Computed values

compound & space group & case & functional & remark & result \\
\hline
Al2BNP2 & Cm & - & HSE06 & - & computed band gap 0.9 eV \\
BaCrNiAs$_{2}$ & I-4m2 & at 8 GPa & r2SCAN & doubtful; without LO-TO splitting & highest zone-center phonon frequency 320 cm⁻¹ \\
YAuGe & P63mc & - & MACE-MPA-0 (machine-learned potential) & without LO-TO splitting & highest zone-center phonon frequency 189 cm⁻¹ \\
NbVInC & P-3m1 & - & PET-OMAD-S (machine-learned potential) & - & bulk modulus 148 GPa \\